Computed values

transition-state theory on optB88-vdW//r2SCAN+rVV10 gives the reaction OMe* + SiMe3(NMe2) → NMe2* + SiMe3(OMe) (SiMe3(NMe2) = (dimethylamino)trimethylsilane) on (101) surface of α-cristobalite SiO2 at a coverage of 4.9 OCH3 nm⁻² (1.63 nm² supercell, gas pressure 10 Pa) (remark: r2SCAN+rVV10 missed its lab check on sticking probabilities; a lower, reacted state exists) an Arrhenius activation energy of the reaction from the adsorbed state at 250 °C of 1.87 eV, a log10 of the first-order rate constant for reaction of the adsorbed species, in s⁻¹, at 250 °C of -9.2, a log10(k_−1/s⁻¹) for the reverse step at 250 °C of -8.9 and a log10 of the reaction probability per surface collision at 250 °C of -21.7.